Calculated properties

Compound  Symmetry  Case  Functional  Result
Ga₂Ru₃Y₅  I2₁3, no. 199  99Ru Mössbauer spectrum  r2SCAN  Ru Mössbauer isomer shift with respect to ruthenium metal 0.04 mm/s; Ru quadrupole interaction eQV_zz -1.15 mm/s; Vzz(Ru) -14.9 ×10²¹ V/m²; Ru-site field-gradient asymmetry parameter 0.90
Ga₄Ir₂RuLa  R-3m, no. 166  99Ru Mössbauer spectrum  r2SCAN  Ru Mössbauer isomer shift with respect to ruthenium metal -0.70 mm/s; Ru quadrupole interaction eQV_zz -0.25 mm/s; Vzz(Ru) -3.25 ×10²¹ V/m²; Ru-site field-gradient asymmetry parameter 0.00
In₈RuY₂  P4/mmm, no. 123  99Ru Mössbauer spectrum  r2SCAN  Ru Mössbauer isomer shift with respect to ruthenium metal -0.61 mm/s
RuC₃O₃Br₂  C2/m, no. 12  99Ru Mössbauer spectrum  r2SCAN+rVV10  Ru Mössbauer isomer shift with respect to ruthenium metal -0.11 mm/s; Ru quadrupole interaction eQV_zz -0.37 mm/s; Vzz(Ru) -4.77 ×10²¹ V/m²; Ru-site field-gradient asymmetry parameter 0.05